Computed values

compound	space group	method	remark	result
B3LaMo	P2_1/m	DFT-r2SCAN	-	unscreened plasma energy of free electrons 3.28 eV; least unscreened plasma energy over polarisations 2.57 eV; lowest plasmon 16.49 eV; plasmonic quality −ε1/ε2 at 633 nm 0.00; sunlight absorbed by an opaque piece 42 %; daylight through a 10 nm film 24 %
Ir3PtSc4	R-3m	DFT-r2SCAN	elastically unstable	elastic constant (C11) 232 GPa; elastic constant (C12) 163 GPa; elastic constant (C13) 119 GPa; elastic constant (C33) 277 GPa; elastic constant (C44) 2.3 GPa; elastic constant (C14) -55.1 GPa
In3PtSc3Sn2	P-62m	DFT-r2SCAN	-	mean interband ε2 from 800 to 2500 nm 17
Ni12SiAs3	P4/mmm	DFT-r2SCAN	-	states at the Fermi level per eV per atom of its element (Ni 3d) 0.79; states at the Fermi level per eV per atom of its element (Si 3p) 0.19; states at the Fermi level per eV per atom of its element (As 4s) 0.039; states at the Fermi level per eV per atom of its element (As 4p) 0.54